Formula; Symmetry; System; Method; Remark; Result
Al(CH2CHCH2)I2(a) → Al(CH2CHCH2)I(a) + I(a) on RhAl(110)-Al/Rh; -; -; RPBE//rev-vdW-DF2; -; "Ea from the adsorbed reactant 0.00 eV; ETS relative to the gas-phase reactant -1.79 eV"
clean (111) surface of copper; -; "F atom (bonded to 3 Cu of the surface; one of 2 alike) of reacted XeF2 (split into Xe (with no bond to the surface) and 2 × F (on Cu)), coverage 1.14 per nm²"; r2SCAN+rVV10; other products may be lower; "shortest F–Cu bond length to the surface 2.05 Å; F-Cu bond length to surface (max) 2.08 Å; height above the topmost non-hydrogen atom of the adsorbate-free surface 1.4 Å"
ZnO (space group P6_3mc) doped with 8.8×10²⁰ cm⁻³ of Ta replacing 2.08% of the Zn atoms; -; periodic array of neutral dopants, at the undoped r2SCAN lattice, site symmetry 3m, no spin-orbit coupling; TASK on r2SCAN geometries; the same calculation in HSE06 missed its lab check; "Burstein–Moss shift ΔEBM (undoped host, rigid bands, same electron concentration) 1.097 eV; m*_opt (undoped host, rigid bands, same electron concentration) 0.432 mₑ; unscreened Drude plasma frequency of the pure host with equivalent rigid-band electron doping 1.68 eV"
Zr-substituted perovskite SrTiO3 (4 Zr on Ti sites per 8 formula units); -; one quasi-random cell, stress-free, space group Cc, pseudocubic axes a ≤ b ≤ c; DFT-LDA; "not checked against measurements; omits the quantum motion that keeps real SrTiO3 non-polar; includes local shifts around the defects"; "mean polar displacement Δ_Ti along a 0.048 Å; average polar displacement of Ti along b 0.079 Å; average polar displacement of Ti along c 0.079 Å"
ordinary-density a-SiO2 constructed with a bond-switching algorithm; -; one CO molecule, at one cell's lowest site, centred 3.03 Å from the nearest atom of the undisturbed glass, closest contact O to O 2.96 Å; PBE0-D3(BJ) on r2SCAN+rVV10 geometries; "not checked against measurements; the glass is a bond-switching model"; solution energy E_sol (gas-phase reference, negative = bound) -0.29 eV
the reaction SiHN(CH3)2* → N(CH3)2* + SiH* on Ni/Si-terminated NiSi(111); -; -; optB88-vdW//rev-vdW-DF2; not checked against measurements; reaction energy for separately adsorbed reactants and products -0.41 eV
amorphous Nb2O5; -; one Ar atom; r2SCAN on r2SCAN+rVV10 geometries; "not checked against measurements; a learned potential made the glass"; solution energy at the most stable site (relative to the free gas, negative if bound, median of 5 cells) 0.35 eV
Si–Ge bond cleavage in SiH2(OH)-Ge(SiH3)3 (a cluster model of SiGe) by F⁻ in aqueous solution; -; 3 further explicit waters, etchant at 1 mol/L, associative path; ωB97M-V/SMD//B3LYP-D4; "this method missed its lab check; ωB97M-V's barriers for Ge and SiGe are far above those from measured etch rates"; "gas-phase electronic energy component of the Gibbs free energy of activation at 25 °C -123.0 kJ mol⁻¹; ΔΔG‡_solv (continuum model, 25 °C) 95.1 kJ mol⁻¹; zero-point correction to the Gibbs free energy barrier at 25 °C 11.8 kJ mol⁻¹; finite-temperature enthalpy correction to the Gibbs free energy barrier (without ZPVE) at 25 °C -2.7 kJ mol⁻¹; entropic contribution (−TΔS‡) to the Gibbs free energy of activation at 25 °C 62.7 kJ mol⁻¹"
model native oxide of Mo: a-MoO3, 4.1 OH nm⁻²; -; "reaction O-H* + HfCl4 → O-HfCl3* + HCl at a full inhibitor layer of 3-hexyne (bound by hexyne + H* → C6H11*; 2.7 per nm²), less one molecule per cell,, 1.46 nm² cell"; r2SCAN+rVV10; "not checked against measurements; a surface atom is drawn up, over an unknown barrier; one patch of a glass that a learned potential made"; ΔEr for non-interacting reactants going to non-interacting products 0.01 eV
TiSi2; Fddd, No. 70; C54 structure, axes b < a < c, in biaxial tension in (010), equal strains in the plane, free along its normal; r2SCAN meta-GGA; -; "change in volume when biaxially strained by 0.8% 1.4 %; change in volume when biaxially strained by 2% 3.4 %; change in volume when biaxially strained by 4% 6.9 %; change in volume when biaxially strained by 6% 10.4 %; change in volume when biaxially strained by 8% 13.9 %"
the gas-phase ion-pair formation e⁻ + NH3 → NH2⁺ + H⁻ + e⁻; -; -; B2GP-PLYP-D3(BJ)//ωB97X-D3(BJ); not checked against measurements; 0 K thermochemical limit for the reaction 15.02 eV
Si(100)-(2×1), with one OH and one H on each dimer, and every OH on the same side of the row; -; band of the umbrella of CH3 bonded to N (3 modes per cell) at the reacting site after the step O-H* + Hf(NEtMe)4 → O-Hf(NEtMe)3* + HNEtMe, 1.2 nm² cell; rev-vdW-DF2; the product may have lower forms; mean harmonic wavenumber weighted by IR intensity 1401 1/cm
Al3Ni; Pnma, No. 62; 0.2 at.% excess Ni; r2SCAN + transition-state theory with r2SCAN vibrations; "this method missed its lab check on diffusion in compounds; leaves out a mechanism that could be faster; a lower path may exist"; "activation energy for net-transport (not tracer) diffusion of Ni along the a axis at 300 °C 1.73 eV; log10 of the mass-transport (non-tracer) diffusion coefficient of Ni along the a axis in cm²/s at 100 °C -26.2; log10 of the mass-transport (non-tracer) diffusion coefficient of Ni along the a axis in cm²/s at 300 °C -18.1; log10 of the mass-transport (non-tracer) diffusion coefficient of Ni along the a axis in cm²/s at 400 °C -15.8; Arrhenius prefactor of the a-axis net-transport (non-tracer) diffusivity of Ni 0.001 cm²/s; activation volume of the non-tracer, net-transport diffusivity of Ni in the [100] direction 0.06 atomic volumes"
RuO4 adsorbate on a clean amorphous InGaZnO4 substrate; -; coverage 0.86 per nm², intact; r2SCAN+rVV10; one small patch, and a learned potential made the glass; "surface distortion energy 0.85 eV; molecular deformation energy on adsorption 2.02 eV; interaction energy (E_int) of the distorted fragments, adsorbate and surface -4.17 eV; nonlocal dispersion contribution to the adsorption energy -0.45 eV; ΔE_ZPE on adsorption 0.04 eV; highest-frequency harmonic mode of the adsorbate 970 1/cm"
gaseous ZnMe(iPr); -; name: isopropyl(methyl)zinc; ωB97M-V//ωB97X-D3(BJ); not checked against measurements; adiabatic ionization energy 8.04 eV
LaPtGe; I41md, No. 109; r2SCAN structure; r2SCAN with spin–orbit coupling; -; "ballistic-limit conductance per cross-sectional area, current crossing the (001) plane 0.269 ×10¹⁵ S/m²; ballistic-limit conductance per cross-sectional area, current crossing the (100) plane 0.320 ×10¹⁵ S/m²; ballistic-limit conductance per cross-sectional area, current crossing the (110) plane 0.355 ×10¹⁵ S/m²; ballistic-limit conductance per cross-sectional area, current crossing the (101) plane 0.325 ×10¹⁵ S/m²; ballistic-limit conductance per cross-sectional area, current crossing the (111) plane 0.355 ×10¹⁵ S/m²"